amorphous multicomponent oxide with In, Ga and Zn cations in a mole ratio of 1:3:2, O atom (bonded to 1 In and 2 Ga; 2.64 Å from the defect) at an O vacancy holding one H (charge +1; as H on metal; the missing O was bonded to 1 In, 1 Ga and 2 Zn; nearest metals Ga at 1.8 Å, Zn at 1.9 Å, In at 2.4 Å, Zn at 2.6 Å and Ga at 3.6 Å) | HSE06 on r2SCAN geometries (remark: such values missed their lab check; a learned potential made the glass) | NQCC C_Q for ¹⁷O: 5.75 MHz
amorphous multicomponent oxide with In, Ga and Zn cations in a mole ratio of 4:1:1, O atom (bonded to 4 In; 3.38 Å from the defect) at an O vacancy (charge +2; the missing O was bonded to 3 In and 1 Ga; nearest metals In at 2.2 Å, In at 2.4 Å, Ga at 2.6 Å, In at 2.8 Å and In at 3.8 Å) | LAK on r2SCAN geometries (remark: such values missed their lab check; a learned potential made the glass) | NQCC C_Q for ¹⁷O: -2.36 MHz
amorphous multicomponent oxide with In, Ga and Zn cations in a mole ratio of 2:1:2, O atom (bonded to 1 Ga and 3 Zn; 3.26 Å from the defect) at an O vacancy (charge 0; the missing O was bonded to 1 In, 1 Ga and 1 Zn; nearest metals Ga at 1.6 Å, Zn at 1.6 Å, In at 2.0 Å, In at 3.5 Å and Ga at 3.6 Å) | HSE06 on r2SCAN geometries (remark: such values missed their lab check; a learned potential made the glass; the sign means little, as η is near 1) | NQCC C_Q for ¹⁷O: -1.22 MHz
amorphous multicomponent oxide with In, Ga and Zn cations in a mole ratio of 3:1:1, O atom (bonded to 3 In and 1 Zn; 3.06 Å from the defect) at interstitial H (charge -1; as H on metal; nearest metals Zn at 1.6 Å, Zn at 1.7 Å, In at 2.6 Å, In at 2.7 Å and In at 3.5 Å) | DFT-r2SCAN (remark: such values missed their lab check; a learned potential made the glass; usually not the lowest form at this charge; includes a lasting rearrangement of the glass) | NQCC C_Q for ¹⁷O: -0.52 MHz | EFG asymmetry parameter η: 0.76
amorphous multicomponent oxide with In, Ga and Zn cations in a mole ratio of 1:1:4, O atom (bonded to 1 In and 2 Zn; to 1 In and 3 Zn without the defect; 3.92 Å from the defect) at an O vacancy (charge +2; the missing O was bonded to 2 In, 1 Ga and 1 Zn; nearest metals In at 1.9 Å, Zn at 2.0 Å, Ga at 2.4 Å, In at 2.6 Å and Zn at 3.2 Å) | HSE06 on r2SCAN geometries (remark: such values missed their lab check; a learned potential made the glass) | NQCC C_Q for ¹⁷O: 5.15 MHz
amorphous In-Zn oxide (In:Zn = 1:3), O atom (bonded to 4 Zn at 1.87 to 2.40 Å), defect-free, quenched sample 2 | r2SCAN with semicore states (remark: such values missed their lab check; a learned potential made the glass) | NQCC C_Q for ¹⁷O: 1.76 MHz
amorphous multicomponent oxide with In, Ga and Zn cations in a mole ratio of 10:1:1, O atom (bonded to 3 In; 3.77 Å from the defect) at interstitial H (charge -1; as a hydroxyl; nearest metals In at 2.6 Å, Ga at 2.7 Å, In at 2.7 Å, In at 2.7 Å and In at 2.8 Å) | LAK on r2SCAN geometries (remark: such values missed their lab check; a learned potential made the glass; it may ionize in a larger cell; metals trap two of the electrons, and in HSE06 such forms are almost never as stable as charge +1) | NQCC C_Q for ¹⁷O: 4.12 MHz
amorphous multicomponent oxide with In, Ga and Zn cations in a mole ratio of 5:1:3, O atom (neighbours Ga at 1.95 Å (which has 4 O), In at 2.10 Å (6 O), In at 2.12 Å (6 O); 3.27 Å from the defect) at an O vacancy (charge 0; the missing O was bonded to 1 Ga and 2 Zn; nearest metals Ga at 1.6 Å, Zn at 1.7 Å, Zn at 1.7 Å, Zn at 3.0 Å and Zn at 3.2 Å) | LAK on r2SCAN geometries (remark: such values missed their lab check; a learned potential made the glass; the sign means little, as η is near 1) | NQCC C_Q for ¹⁷O: -4.12 MHz | EFG asymmetry parameter η: 0.83
InGaZnO4 in the amorphous state, O atom (bonded to 1 In and 2 Ga; 3.21 Å from the defect) at interstitial H (charge -1; as H on metal; nearest metals Zn at 1.8 Å, In at 2.0 Å, Ga at 2.8 Å, Ga at 3.1 Å and In at 3.2 Å) | DFT-r2SCAN (remark: such values missed their lab check; a learned potential made the glass; usually not the lowest form at this charge) | NQCC C_Q for ¹⁷O: 5.41 MHz | EFG asymmetry parameter η: 0.62
amorphous In-Ga-Zn oxide (In:Ga:Zn = 1:4:1), O atom (bonded to 2 In and 1 Ga at 1.87 to 2.08 Å), defect-free, quenched sample 2 | HSE06 on r2SCAN geometries (remark: such values missed their lab check; a learned potential made the glass) | NQCC C_Q for ¹⁷O: 4.74 MHz
amorphous multicomponent oxide with In, Ga and Zn cations in a mole ratio of 4:2:3, O atom (neighbours Zn at 1.99 Å (which has 4 O), In at 2.07 Å (4 O), In at 2.10 Å (6 O), Zn at 2.47 Å (4 O); 2.62 Å from the defect) at interstitial H (charge -1; as H on metal; nearest metals Zn at 1.7 Å, In at 2.0 Å, Zn at 2.4 Å, Ga at 3.2 Å and In at 3.2 Å) | HSE06 on r2SCAN geometries (remark: such values missed their lab check; a learned potential made the glass; usually not the lowest form at this charge) | NQCC C_Q for ¹⁷O: 5.28 MHz | EFG asymmetry parameter η: 0.21
non-crystalline In-Ga oxide of metal composition In:Ga = 2:1, O atom (bonded to 3 In; 1.54 Å from the defect) at an O vacancy holding two H (charge +2; as one H on metal and a hydroxyl; the missing O was bonded to 3 In and 1 Ga; nearest metals In at 2.1 Å, Ga at 2.1 Å, In at 2.4 Å, In at 2.6 Å and In at 3.3 Å) | HSE06 on r2SCAN geometries (remark: such values missed their lab check; a learned potential made the glass) | NQCC C_Q for ¹⁷O: -3.06 MHz
In2O3 in the amorphous state, O atom (bonded to 4 In at 2.23 to 2.26 Å), pristine, quenched model 4 | DFT-r2SCAN (remark: such values missed their lab check; a learned potential made the glass) | NQCC C_Q for ¹⁷O: -1.96 MHz | EFG asymmetry parameter η: 0.75
non-crystalline Ga-Zn oxide of metal composition Ga:Zn = 1:1, O atom (bonded to 1 Ga and 3 Zn; 3.00 Å from the defect) at interstitial H (charge +1; as a hydroxyl; nearest metals Zn at 2.3 Å, Zn at 2.4 Å, Zn at 2.5 Å, Zn at 2.8 Å and Zn at 3.2 Å) | DFT-r2SCAN (remark: such values missed their lab check; a learned potential made the glass) | NQCC C_Q for ¹⁷O: 3.38 MHz | EFG asymmetry parameter η: 0.13
amorphous multicomponent oxide with In, Ga and Zn cations in a mole ratio of 2:1:1, O atom (bonded to 3 In and 1 Ga at 2.06 to 2.28 Å), pristine, quenched model 1 | DFT-r2SCAN (remark: such values missed their lab check; a learned potential made the glass) | NQCC C_Q for ¹⁷O: -1.90 MHz | EFG asymmetry parameter η: 0.75
amorphous multicomponent oxide with In, Ga and Zn cations in a mole ratio of 3:1:2, O atom (bonded to 2 In and 2 Zn at 1.95 to 2.30 Å), pristine, quenched model 3 | DFT-r2SCAN (remark: such values missed their lab check; a learned potential made the glass; the sign means little, as η is near 1) | NQCC C_Q for ¹⁷O: 2.54 MHz | EFG asymmetry parameter η: 0.90
amorphous multicomponent oxide with In, Ga and Zn cations in a mole ratio of 5:1:6, O atom (bonded to 2 In and 2 Zn at 1.99 to 2.36 Å), pristine, quenched model 4 | HSE06 on r2SCAN geometries (remark: such values missed their lab check; a learned potential made the glass) | NQCC C_Q for ¹⁷O: 3.33 MHz
non-crystalline In-Ga oxide of metal composition In:Ga = 1:1, O atom (bonded to 3 In and 1 Ga at 1.89 to 2.55 Å), pristine, quenched model 4 | LAK on r2SCAN geometries (remark: such values missed their lab check; a learned potential made the glass) | NQCC C_Q for ¹⁷O: 3.04 MHz
amorphous multicomponent oxide with In, Ga and Zn cations in a mole ratio of 1:3:6, O atom (bonded to 1 In, 1 Ga and 2 Zn; 2.48 Å from the defect) at interstitial H (charge -1; as H on metal; nearest metals Ga at 1.6 Å, Zn at 1.9 Å, Ga at 2.5 Å, Zn at 3.2 Å and Zn at 3.5 Å) | LAK on r2SCAN geometries (remark: such values missed their lab check; a learned potential made the glass; usually not the lowest form at this charge) | NQCC C_Q for ¹⁷O: 3.33 MHz
amorphous In-Zn oxide (In:Zn = 1:5), O atom (bonded to 1 In and 4 Zn; 3.38 Å from the defect) at an O vacancy (charge +2; the missing O was bonded to 4 Zn; nearest metals Zn at 1.9 Å, Zn at 2.0 Å, Zn at 2.1 Å, Zn at 2.5 Å and Zn at 2.9 Å) | HSE06 on r2SCAN geometries (remark: such values missed their lab check; a learned potential made the glass; the sign means little, as η is near 1) | NQCC C_Q for ¹⁷O: 2.54 MHz
amorphous multicomponent oxide with In, Ga and Zn cations in a mole ratio of 2:2:1, O atom (bonded to 1 In, 1 Ga and 1 Zn at 1.84 to 2.17 Å), pristine, quenched model 3 | r2SCAN with semicore states (remark: such values missed their lab check; a learned potential made the glass; the sign means little, as η is near 1) | NQCC C_Q for ¹⁷O: 3.64 MHz
amorphous multicomponent oxide with In, Ga and Zn cations in a mole ratio of 1:1:2, O atom (bonded to 1 In and 3 Zn; 2.71 Å from the defect) at an O vacancy holding one H (charge -1; as H on metal; the missing O was bonded to 1 In, 1 Ga and 2 Zn; nearest metals Zn at 2.0 Å, Ga at 2.0 Å, In at 2.1 Å, Zn at 2.3 Å and Zn at 3.4 Å) | DFT-r2SCAN (remark: such values missed their lab check; a learned potential made the glass; it may ionize in a larger cell; metals trap two of the electrons, and in HSE06 such forms are almost never as stable as charge +1) | NQCC C_Q for ¹⁷O: 5.30 MHz | EFG asymmetry parameter η: 0.41
amorphous In-Ga-Zn oxide (In:Ga:Zn = 1:2:1), O atom (bonded to 3 Ga; 2.31 Å from the defect) at interstitial H (charge +1; as a hydroxyl; nearest metals In at 2.7 Å, Ga at 2.9 Å, In at 2.9 Å, Ga at 3.2 Å and Ga at 3.3 Å) | HSE06 on r2SCAN geometries (remark: such values missed their lab check; a learned potential made the glass; includes a lasting rearrangement of the glass) | NQCC C_Q for ¹⁷O: 5.54 MHz
non-crystalline In-Ga oxide of metal composition In:Ga = 1:2, O atom (of a hydroxyl; neighbours In at 2.10 Å (which has 5 O), In at 2.15 Å (6 O); H at 0.979 Å; 0.98 Å from the defect) at interstitial H (charge -1; as a hydroxyl; nearest metals Ga at 2.5 Å, In at 2.6 Å, Ga at 2.7 Å, In at 2.7 Å and In at 3.5 Å) | LAK on r2SCAN geometries (remark: such values missed their lab check; a learned potential made the glass; metals trap two of the electrons, and in HSE06 such forms are almost never as stable as charge +1; includes a lasting rearrangement of the glass) | NQCC C_Q for ¹⁷O: 6.28 MHz | EFG asymmetry parameter η: 0.73